gaseous Rh(NH3), name: amminerhodium
functional: CCSD(T)//ωB97X-D3(BJ)
remark: not checked against measurements; spin-contaminated
adiabatic electron affinity (the anion is in loosely held pieces): 0.52 eV